At the rev-vdW-DF2 level, Ru(Me-amd)2(CO)2 adsorbed on Al-terminated RuAl(100) precovered with 4.3 C2H5 per nm² (1.61 nm² cell, Me-amd: N,N'-dimethylacetamidinate) shows a smallest bond length between O of the adsorbate and Al of the surface of 2.10 Å, a maximum Ru–N bond distance in the adsorbate of 2.13 Å, a maximum C–N bond distance in the adsorbate of 1.45 Å, a d(C–C) in the adsorbate of 1.50 Å, a maximum Ru–C bond distance in the adsorbate of 1.88 Å and a maximum C–O bond distance in the adsorbate of 1.19 Å. According to r2SCAN+rVV10, N2O on the bare AlN(10-10) surface (intact molecule, surface coverage 1.08 nm^-2) has a shortest O_ads–Al_surf bond distance of 1.80 Å, a shortest adsorbate N–surface N bond length of 1.44 Å, a largest change in N-O bond length on adsorption of 0.184 Å and a largest change in N-N bond length on adsorption of 0.121 Å.